{"formula": "amorphous InGaZnO4 (cooled at 3 K/ps)", "case": "Ga atom (neighbours O at 1.79, 1.84, 1.87 and 1.89 Å; nearest metal Zn at 2.90 Å; 4.47 Å from the defect) at an O vacancy (charge +1; the missing O was bonded to 1 Ga and 2 Zn; nearest metals Ga at 1.8 Å, Zn at 2.1 Å, Zn at 2.1 Å, Zn at 3.2 Å and Zn at 3.5 Å)", "xc": "LAK on r2SCAN geometries", "remark": "a learned potential made the glass; this form is never the stable one in HSE06", "atomic s spin population ρs in the PAW sphere [electrons]": 0.004, "p component of the local spin magnetization in the PAW sphere [electrons]": 0.005, "on-site d spin population (PAW sphere) [electrons]": 0.001}
{"formula": "amorphous gallium zinc oxide with an atomic Ga:Zn ratio of 1:1", "case": "Zn atom (neighbours O at 1.91, 2.00, 2.05 and 2.16 Å; H at 1.76 Å; nearest metal Zn at 2.88 Å; 1.76 Å from the defect) at interstitial H (charge 0; as H on metal; nearest metals Zn at 1.8 Å, Zn at 1.9 Å, Ga at 2.5 Å, Ga at 3.2 Å and Zn at 3.5 Å)", "xc": "DFT-r2SCAN", "remark": "a learned potential made the glass; the structure isn't a minimum in HSE06; this form is never the stable one in HSE06", "atomic s spin population ρs in the PAW sphere [electrons]": -0.008, "p component of the local spin magnetization in the PAW sphere [electrons]": 0.007, "on-site d spin population (PAW sphere) [electrons]": 0.063}
{"formula": "amorphous In-Ga-Zn oxide (In:Ga:Zn = 1:3:2)", "case": "Ga atom (neighbours O at 1.82, 1.86, 1.89 and 2.00 Å; nearest metal Ga at 2.84 Å; 1.82 Å from the defect) at an O vacancy (charge +1; the missing O was bonded to 2 Ga and 1 Zn; nearest metals Ga at 1.7 Å, Ga at 1.8 Å, Zn at 2.0 Å, Ga at 2.7 Å and Zn at 3.4 Å)", "xc": "HSE06 on r2SCAN geometries", "remark": "a learned potential made the glass; this form is never the stable one in HSE06", "atomic s spin population ρs in the PAW sphere [electrons]": 0.004, "p component of the local spin magnetization in the PAW sphere [electrons]": 0.011, "on-site d spin population (PAW sphere) [electrons]": 0.007}